| crystal | symmetry | method | remark | result |
|---|---|---|---|---|
| rhombohedral LaPtAl4Ge2 (lanthanum platinum aluminum germanide) | R-3m, no. 166 | r²SCAN | - | rigidity modulus 55.1 GPa; elastic modulus 138 GPa; Poisson's ratio ν 0.25; density 5.95 g/cc; hydrostatic bulk modulus 92.4 GPa; universal anisotropic index 0.32 |
| Hf2Zr4Ti | C2/m | r²SCAN | - | elastic stiffness C44 51.2 GPa; elastic stiffness C55 34.7 GPa; elastic stiffness C66 26.6 GPa; elastic stiffness C15 -8.9 GPa; elastic stiffness C25 -14.1 GPa; elastic stiffness C35 20.2 GPa |
| monoclinic Fe2ScLaGe2C | Cm, no. 8 | r²SCAN | - | average Bader volume of La 20.6 Å^3; average Bader volume of Sc 12.1 Å^3; average Bader volume of Fe 13.3 Å^3; average Bader volume of Ge 22.4 Å^3; average Bader volume of C 14.4 Å^3 |
| tetragonal Mg-Bi compound Mg2Bi | P4/nmm, no. 129 | r2SCAN+rVV10 | - | L* (CIELAB colour) 78; redness (a*) -7; CIE b* -1; chroma C* 7 |
| monoclinic TlFeSe2 (thallium iron selenide) | C2/m, no. 12 | r2SCAN+rVV10 | - | average Bader volume of Tl 30.0 Å^3; average Bader volume of Fe 12.3 Å^3; average Bader volume of Se 30.7 Å^3 |
| rhombohedral KTmS2 (potassium thulium sulfide) | R-3m, no. 166 | r²SCAN | - | average Bader volume of K 20.8 Å^3; average Bader volume of Tm 14.5 Å^3; average Bader volume of S 32.4 Å^3 |
| monoclinic Sc-Co-Zn compound Sc6CoZn3 | P21/m, no. 11 | r²SCAN | - | resistivity–mean free path product along the worst axis 48.4 ×10⁻¹⁶ Ω m²; spin polarisation of the current 9 % |
| orthorhombic CrRuAs2 (chromium ruthenium arsenide) | Pmn21, no. 31 | r²SCAN | - | rigidity modulus 77.8 GPa; elastic modulus 197 GPa; Poisson's ratio ν 0.27; density 8.08 g/cc; hydrostatic bulk modulus 138 GPa; universal anisotropic index 0.38 |
| hexagonal ordered Ta0.5Nb0.5Te2 | P-6m2, no. 187 | r2SCAN+rVV10 | - | reflectance at 450 nm 38 %; reflectance at 550 nm 36 %; reflectance at 633 nm 35 %; reflectance at 650 nm 35 % |
| CaGa2S4 | Cccm | r²SCAN | - | average Bader volume of Ca 14.4 Å^3; average Bader volume of Ga 11.8 Å^3; average Bader volume of S 28.9 Å^3 |
| tetragonal Al2Cu2Pd2ZrMg | P-4m2, no. 115 | r²SCAN | - | DOS at the Fermi level 0.42 per eV per atom |
| orthorhombic LaIr2Si (lanthanum iridium silicide) | Cmcm, no. 63 | r²SCAN | - | volume-normalised absorption cross-section of a small spherical particle in water over 400–700 nm 12 μm²/μm³; volume-normalised absorption cross-section of a small spherical particle in water over 700–1350 nm 3.7 μm²/μm³ |
| tetragonal La-Ni-Rh-Bi compound La2NiRhBi4 | P-4m2, no. 115 | r2SCAN+rVV10 | - | resistivity–mean free path product along the worst axis 43.1 ×10⁻¹⁶ Ω m² |
| Sc2TiIn | Cmcm | r²SCAN | - | average Bader volume of Sc 14.0 Å^3; average Bader volume of Ti 22.7 Å^3; average Bader volume of In 36.4 Å^3 |
| monoclinic Pr2NF3 | C2/m, no. 12 | r²SCAN | 4f levels left out | energy above the hull (EAH) 0.0 meV/atom; density 6.07 g/cc |
| orthorhombic Y-Ir-Cu compound Y6IrCu2 | Immm, no. 71 | r²SCAN | - | L* (CIELAB colour) 80; redness (a*) -1; CIE b* 5; chroma C* 5 |